Crystal & Space group & Case & Method & Result \\
\hline
Pd$_5$TlP & P4/mmm, tetragonal & - & r2SCAN meta-GGA & mean atomic volume 15.9 Å³ per atom \\
Y$_3$SiN$_2$ & P6$_3$/mmc, hexagonal & (21-30) slab & r2SCAN meta-GGA & surface energy σ 1.19 J/m^2 \\
Nb$_8$Ga & Fmmm, orthorhombic & - & r2SCAN meta-GGA & mean atomic volume 17.7 Å³ per atom \\
CaTi$_4$N$_6$ & C2/m, monoclinic & - & r2SCAN meta-GGA & average surface energy of the equilibrium crystal shape 1.17 J/m^2; area fraction of the dominant facet family in the Wulff shape 51 %; flatness of the equilibrium crystal habit 1.183; elongation of the equilibrium morphology 1.04; Wulff shape sphericity Ψ 0.87; formation energy of a 5 nm nanoparticle -1.553 eV/atom \\
CuIn$_2$PSe$_2$ & I-4m2, tetragonal & - & r2SCAN+rVV10 & elongation of the equilibrium morphology 1; flatness of the equilibrium crystal habit 1.79; area fraction of the dominant facet family in the Wulff shape 34 %; average surface energy of the equilibrium crystal shape 0.58 J/m^2; formation energy of a 5 nm nanoparticle -0.348 eV/atom; Wulff shape sphericity Ψ 0.865 \\
TiV$_2$O$_4$ & P-1, triclinic & - & r2SCAN+U+rVV10 & computed direct gap E$_g$^dir 0.71 eV \\
AgMg$_2$F$_5$ & Cmcm, orthorhombic & (041) slab & r2SCAN meta-GGA & surface energy σ 0.55 J/m^2 \\
Ba$_7$Sr$_8$CaO$_{16}$ & R-3m, rhombohedral & - & r2SCAN0 & net magnetic moment μ 0.00 Bohr magnetons per atom \\